r2SCAN on HSE06 geometries run on rutile SnO₂ [#136], Ni-on-Sn substitution, charge -1, spin 3/2, about D2h symmetry, nucleus: Ni with 6 O at 2.00 to 2.03 Å, part of the defect and with the most spin (remark: not checked against measurements; the ground state is unsure) finished: eQV_zz/h for ⁶¹Ni = -54.0 MHz